Computed values

## Pt3Cu (R-3m)
r2SCAN results
small-sphere absorption in water over the 400–700 nm range: 14 μm²/μm³
small-sphere absorption in water over the 700–1350 nm range: 2.5 μm²/μm³

## SnInPt5 (P4/mmm, no. 123)
r2SCAN results
small-sphere absorption in water over the 400–700 nm range: 13 μm²/μm³
small-sphere absorption in water over the 700–1350 nm range: 3.5 μm²/μm³

## Au6Ca2Ge (Fm-3m, no. 225)
r2SCAN results
small-sphere absorption in water over the 400–700 nm range: 25 μm²/μm³
small-sphere absorption in water over the 700–1350 nm range: 4.3 μm²/μm³

## Ru4NiY5 (P4/mmm, no. 123)
r2SCAN results
small-sphere absorption in water over the 400–700 nm range: 20 μm²/μm³
small-sphere absorption in water over the 700–1350 nm range: 6.9 μm²/μm³